Calculated properties

(0001) surface of α-quartz (SiO2) with 9.7 geminal silanol groups per nm², C atom (in C12H31N4W; bonded to 3 H and N; C-N 1.45 Å; one of 2 alike) of reacted W(NtBu)2(NMe2)2 (turned into C12H31N4W (with H from the slab, on O)), adsorbed at a surface density of 0.70 × 10¹⁴ per cm² by HSE06 ΔSCF on r2SCAN+rVV10 geometries (remark: not checked against measurements; other products may be lower) → core-level C 1s binding-energy shift (relative to C bonded to 3 H and N in gaseous W(NtBu)2(NMe2)2) -0.31 eV
chlorine-passivated Si(100)-2×1 surface with a single Cl on every dimer atom, C atom (bonded to 2 H, N and C) of intact adsorbed BuNH2, adsorbed at a surface density of 0.85 × 10¹⁴ per cm² by r2SCAN ΔSCF on r2SCAN+rVV10 geometries (remark: not checked against measurements) → core-level C 1s binding-energy shift (relative to C bonded to 2 H, N and C in gaseous BuNH2) 0.34 eV, initial-state part of the C 1s shift (relative to C bonded to 2 H, N and C in gaseous BuNH2) 2.08 eV, final-state (screening) part of the C 1s shift (relative to C bonded to 2 H, N and C in gaseous BuNH2) -1.74 eV
hydroxyl-covered monoclinic HfO2(001) with a bridging OH density of 7.6 × 10¹⁴ cm⁻², C atom (in C6H16HfN2; bonded to 3 H and N; one of 2 alike) of the adsorbed product of the step O-H* + O-Hf(NEtMe)3* → (O)2Hf(NEtMe)2* + HNEtMe (earlier: Hf(NEtMe)4 binds at O-H and loses NEtMe as HNEtMe), adsorbed at a surface density of 0.95 × 10¹⁴ per cm² by HSE06 ΔSCF on r2SCAN+rVV10 geometries (remark: not checked against measurements; the product may have lower forms) → C 1s binding energy shift vs. C bound to 3 H and N in gaseous TEMAH -0.26 eV
O-covered Ir(111) (0.25 ML, fcc sites, 2×2), C atom (in C4F5; bonded to F and 2 C, and to Ir of the surface; one of 2 alike) of reacted hexafluorobutadiene (split into F (on Ir) and C4F5 (on Ir and O)), adsorbed at a surface density of 0.98 × 10¹⁴ per cm² by r2SCAN ΔSCF on r2SCAN+rVV10 geometries (remark: not checked against measurements; other products may be lower) → core-level C 1s binding-energy shift (relative to C bonded to 2 C and F in gaseous C4F6, after adding the adsorbate-free surface's work function) -2.89 eV, initial-state part of the C 1s shift (relative to C bonded to 2 C and F in gaseous C4F6, after adding the adsorbate-free surface's work function) 0.58 eV, final-state (screening) part of the C 1s shift (relative to C bonded to 2 C and F in gaseous C4F6, after adding the adsorbate-free surface's work function) -3.47 eV
pristine Ru(0001), C atom (bonded to 3 H and N; one of 4 alike) of intact adsorbed Hf(NEtMe)4, adsorbed at a surface density of 0.63 × 10¹⁴ per cm² by PBEsol ΔSCF on r2SCAN+rVV10 geometries (remark: not checked against measurements) → core-level C 1s binding-energy shift (relative to C bonded to 3 H and N in gaseous Hf(NEtMe)4, after adding the adsorbate-free surface's work function) -0.44 eV
bare Mo(110), C atom (bonded to 3 H and C) of intact adsorbed EtI, coverage 0.89 per nm² by PBEsol ΔSCF on r2SCAN+rVV10 geometries (remark: not checked against measurements; at best metastable, as a reacted form is lower) → core-level C 1s binding-energy shift (relative to C bonded to 3 H and C in gaseous EtI, after adding the adsorbate-free surface's work function) -1.75 eV
amorphous Al2O3 with 7.2 OH per nm², C atom (in C6H19AlN3; bonded to 3 H and N; C-N 1.48 Å; one of 2 alike) of reacted Al(NMe2)3 (turned into C6H19AlN3 (with H from the slab, on Al and O)), coverage 0.90 per nm² by HSE06 ΔSCF on r2SCAN+rVV10 geometries (remark: not checked against measurements; one small patch, and a learned potential made the glass; the surface is metastable, as it has a lower form; other products may be lower) → ΔEB(C 1s) relative to C bonded to 3 H and N in Al(NMe2)3(g) 0.87 eV
clean RuAl(110), C atom (in CH3; bonded to 3 H, and to 2 Ru of the surface) of reacted SiMe3(NHSiMe3) (split into C5H16NSi2 (on Ru) and CH3 (on Ru)), adsorbed at a surface density of 1.00 × 10¹⁴ per cm² by RPBE ΔSCF on r2SCAN+rVV10 geometries (remark: not checked against measurements; other products may be lower) → core-level C 1s binding-energy shift (relative to C bonded to 3 H and Si in gaseous SiMe3(NHSiMe3), after adding the adsorbate-free surface's work function) -1.10 eV